GGA-PBE predicts that Ga3PBi2 (space group Imm2) has a lowest zone-centre optic mode frequency (negative when imaginary) of 36.28 cm^-1.

PET-OMat-S (machine-learned potential) gives AgInSe₂ (space group P3m1) a lowest zone-centre optic mode frequency (negative when imaginary) of 32.44 cm^-1.

PET-OMat-S (machine-learned potential) gives CrMnP (space group P4/nmm) a lowest zone-centre optic mode frequency (negative when imaginary) of 192.3 cm^-1.

GGA-PBEsol predicts that Li₃As (space group P6/mmm) (remark: doubtful) has a lowest zone-centre optic mode frequency (negative when imaginary) of 67.33 cm^-1, a mean electronic dielectric constant ε∞ of 5.611 and a long-wavelength index of refraction (isotropic average) of 2.369. Experiment gives Li3As (P63/mmc) a refractive index of 2.28 (at 589 nm, only one index listed).

DFT-LDA predicts that MgZnSe₂ (space group R3m) (+1.5% biaxial strain in the (0001) plane) has a lowest zone-centre optic mode frequency (negative when imaginary) of 53.22 cm^-1.

GGA-PBE gives β′-MgAg (+1.5% uniaxial strain along [110]) a lowest zone-centre optic mode frequency (negative when imaginary) of 188.4 cm^-1.

GGA-PBE gives LiPtAgGa (space group F4̄3m) a lowest zone-centre optic mode frequency (negative when imaginary) of 124.1 cm^-1.

r²SCAN predicts that cubic Li₃Bi (+2.4% biaxial strain in the (001) plane) has a lowest zone-centre optic mode frequency (negative when imaginary) of 137.3 cm^-1.